Ta2Te(001) (P4/nmm); PBEsol; WF 3.8 eV
Al2NiFe(101) (P4/mmm); r²SCAN; WF 4.6 eV
Y4Mg3Si2 (P2/m), (10-2) surface; r²SCAN; WF 3.0 eV
Th3Ca2Ge3(11-22) (P63/mcm); PBEsol; WF 3.1 eV
Zr2TlC (P63/mmc), (10-10) surface; r²SCAN; WF 3.7 eV
TaLaC2(001) (Pnma); r²SCAN; WF 4.0 eV
Mo3Ge2Si4(001) (Fmmm); r²SCAN; WF 4.5 eV
ZrCr4N5(31-2) (C2/m); r²SCAN; WF 3.5 eV
anti-CdI2-type dititanium monoxide(01-11); PBEsol; WF 3.6 eV
AlGa2Ni2Li2(0001) (R-3m), treated as non-magnetic; r²SCAN; WF 2.1 eV
V3FeN4(11-20) (P63/mmc); r²SCAN; WF 4.2 eV
alpha-manganese monoarsenide(10-10) (P63/mmc); r²SCAN; WF 4.9 eV
Ga4NiTb(130) (Cmcm), treated as non-magnetic; r²SCAN; WF 4.5 eV
Ru2AcGe2(101) (Fddd); r²SCAN; WF 3.8 eV
full-Heusler SnHfPd2(211); PBEsol; WF 4.2 eV
Nb3Zr14C16O2(0001) (P-3m1); r²SCAN; WF 5.3 eV